According to r2SCAN+rVV10, a short-circuited capacitor of tetragonal P4mm KNbO3(001) with Ni-terminated NiAl(001) electrodes (17 cation planes thick, ending in KO, CsCl-type NiAl strained to fit the film, abrupt single-domain model) (remark: the same calculation in HSE06 missed its lab check; a band edge is near the Fermi level in r2SCAN+rVV10, so carriers may spill into the film) has a conduction-band offset from the electrode Fermi level (P away from the interface) of 0.97 eV, an EC − EF at the interface that the polarisation points towards of 0.09 eV, an EF − EV at the interface that the polarisation points away from of 1.00 eV and an EF − EV at the interface that the polarisation points towards of 1.89 eV.
According to LAK + Boltzmann transport with a constant relaxation time, Mo3Se4 [R-3] (r2SCAN structure) (remark: the same calculation in r2SCAN missed its lab check on Hall coefficients for a constant mean free path) has a normal Hall coefficient at 295 K (low field along a, negative for n-type conduction) of 25.1 ×10⁻¹⁰ m³/C, an ordinary Hall coefficient R0 in the low-field limit (T = 295 K, H ∥ c, negative for electrons) of 46.1 ×10⁻¹⁰ m³/C and an orientation-averaged normal Hall coefficient at 295 K (low field, negative for n-type conduction) of 32.1 ×10⁻¹⁰ m³/C.
According to ωB97M-V//ωB97X-D3(BJ), the gas-phase reaction Si(CH3)3(OCH3) + Si(OOH)(OSiH3)3 → Si(CH3)3(OOSi(OSiH3)3) + CH3OH (second reactant: a molecular model of a hydroperoxide; surface modeled: silica) has a κ_Eck at 100 °C for the highest-lying TS of 1, a κ_Eck at 200 °C for the highest-lying TS of 1, a κ_Eck at 300 °C for the highest-lying TS of 1 and a κ_Eck at 400 °C for the highest-lying TS of 1.
According to transition-state theory on r2SCAN+rVV10, the reaction SiH(NMe2)3 → Si(NMe2)3* + H* (SiH(NMe2)3 = tris(dimethylamino)silane) on bare W(110) surface (1.13 nm² cell, gas at 10 Pa) (remark: this method missed its lab check on sticking probabilities; an upper limit; no saddle was found) has a log10 of the site-normalised net rate (s⁻¹) at 150 °C, parallel reactions not considered of 4.3, a log10 of the site-normalised net rate (s⁻¹) at 250 °C, parallel reactions not considered of 4.3, a log10 of the site-normalised net rate (s⁻¹) at 350 °C, parallel reactions not considered of 4.2 and a log10 of the site-normalised net rate (s⁻¹) at 450 °C, parallel reactions not considered of 4.2.
At the DFT (r2SCAN) level, a complex of B incorporated on the Si sublattice and a vacancy on the N sublattice (BSi–VN) in β-Si3N4 [P6_3/m] (charge +2, Cs symmetry, local vibrational mode: the only one, mainly a stretch of N-B) (remark: may lie within the host's longitudinal optical band) shows a proportion of the vibrational mode's kinetic energy localised on the boron of the defect of 0.47, a fractional contribution to the kinetic energy of the mode from one nitrogen atom located 1.47 Å from the defect boron of 0.23, a proportion of the vibrational mode's kinetic energy carried by an N neighbour 1.50 Å away from the B of the defect (greater share of 2 such neighbours) of 0.03, a proportion of the vibrational mode's kinetic energy carried by an N neighbour 1.50 Å away from the B of the defect (lesser share of 2 such neighbours) of 0.03 and a vibration angle of the defect's B atom with respect to the c-axis of 89 deg.
According to rev-vdW-DF2, the reaction cyclo[C(CH2CH3)CH2CH2CH2CH2]* → cyclo[C(CH2CH3)CH2CH2CH2CH]* + H* on Si-terminated CoSi2(111) (remark: this method missed its lab check) has a transition-state energy relative to the adsorbed reactant of 1.05 eV.
At the LAK on r2SCAN geometries level, an In atom (bonded to 5 O at 2.06 to 2.29 Å) in amorphous In-Zn-O with In:Zn = 5:1 (defect-free, quenched sample 1) (remark: such values missed their lab check, which had only other elements; a learned potential made the glass) shows a ¹¹⁵In NQCC (C_Q) of -278 MHz.
According to B2GP-PLYP-D3(BJ)//ωB97X-D3(BJ), the gas-phase ion-pair formation e⁻ + Fe(CO)3(CNMe) → Fe(CO)3⁺ + CNMe⁻ (as loosely held pieces) + e⁻ (CNMe: methyl isocyanide) (remark: not checked against measurements; a ground state's spin is unsure; spin-contaminated) has a minimum energy thermochemically required for the reaction at 0 K of 8.94 eV.